- rhombohedral In$_2$AuCoSb$_2$ [R-3m, #166]: HSE06 calculated band gap 0.0 eV
- tetragonal Nb$_2$Rh$_2$InSb (110) [I-42d, #122], thickness t = 8.7 Å: WC calculated band gap 0.0 eV